r²SCAN+rVV10 run on amorphous Al44Ta39Hf17 oxide (remark: a learned potential made the glass) finished: harmonic lattice specific heat CV at 100 K = 0.136 J/(g K), harmonic lattice specific heat CV at 150 K = 0.211 J/(g K), harmonic lattice specific heat CV at 200 K = 0.273 J/(g K), harmonic lattice specific heat CV at 250 K = 0.323 J/(g K), harmonic lattice specific heat CV at 300 K = 0.361 J/(g K), harmonic lattice specific heat CV at 400 K = 0.412 J/(g K)
r²SCAN+rVV10 run on amorphous Si94La6 oxide (remark: a learned potential made the glass; the cells have voids) finished: harmonic lattice specific heat CV at 500 K = 0.880 J/(g K), harmonic lattice specific heat CV at 600 K = 0.938 J/(g K)
r2SCAN run on Cu58Mo42 glass (remark: a learned potential made the glass; the alloy has partly unmixed; some cells are partly ordered) finished: harmonic lattice specific heat CV at 100 K = 0.206 J/(g K), harmonic lattice specific heat CV at 150 K = 0.259 J/(g K), harmonic lattice specific heat CV at 200 K = 0.284 J/(g K), harmonic lattice specific heat CV at 250 K = 0.297 J/(g K), harmonic lattice specific heat CV at 300 K = 0.305 J/(g K), harmonic lattice specific heat CV at 400 K = 0.313 J/(g K)
r²SCAN+rVV10 run on amorphous Ge40Se39S21 (remark: a learned potential made the glass) finished: harmonic lattice specific heat CV at 500 K = 0.365 J/(g K), harmonic lattice specific heat CV at 600 K = 0.368 J/(g K)
r²SCAN+rVV10 run on 63Al2O3-37Y2O3 glass (mol%) (remark: a learned potential made the glass) finished: harmonic lattice specific heat CV at 500 K = 0.727 J/(g K), harmonic lattice specific heat CV at 600 K = 0.758 J/(g K)
r²SCAN+rVV10 run on amorphous C46N30Si24 at 2.791 g/cm³ (remark: a learned potential made the glass) finished: harmonic lattice specific heat CV at 100 K = 0.142 J/(g K), harmonic lattice specific heat CV at 150 K = 0.292 J/(g K), harmonic lattice specific heat CV at 200 K = 0.444 J/(g K), harmonic lattice specific heat CV at 250 K = 0.586 J/(g K), harmonic lattice specific heat CV at 300 K = 0.711 J/(g K), harmonic lattice specific heat CV at 400 K = 0.913 J/(g K)
r²SCAN+rVV10 run on 83.7SiO2-16.3P2O5 glass (mol%) (remark: a learned potential made the glass) finished: harmonic lattice specific heat CV at 100 K = 0.264 J/(g K), harmonic lattice specific heat CV at 150 K = 0.411 J/(g K), harmonic lattice specific heat CV at 200 K = 0.535 J/(g K), harmonic lattice specific heat CV at 250 K = 0.640 J/(g K), harmonic lattice specific heat CV at 300 K = 0.730 J/(g K), harmonic lattice specific heat CV at 400 K = 0.867 J/(g K)
r²SCAN+rVV10 run on 53.8In2O3-46.2HfO2 glass (mol%) (remark: a learned potential made the glass) finished: harmonic lattice specific heat CV at 100 K = 0.148 J/(g K), harmonic lattice specific heat CV at 150 K = 0.213 J/(g K), harmonic lattice specific heat CV at 200 K = 0.263 J/(g K), harmonic lattice specific heat CV at 250 K = 0.299 J/(g K), harmonic lattice specific heat CV at 300 K = 0.325 J/(g K), harmonic lattice specific heat CV at 400 K = 0.357 J/(g K)